Simulation summary

Ru5Cr in P-62m / DFT-PBEsol / DOS within ~0.4 eV of EF: 0.912 states/eV per atom
GaIn4As4Sb in Imm2, (010) surface plane, 8.6 Å thick / hybrid DFT (HSE06) / VBM depth below vacuum: 5.0 eV
stannite HgCu2SiTe4 in I-42m, (100) surface plane, 6.1 Å thick / DFT-PBEsol / conduction band minimum below the vacuum level: 4.2 eV
MgTiZn2 in Fm-3m / PET-MAD-S 1.6 (machine-learned potential) / formation energy per atom: -0.1 eV per atom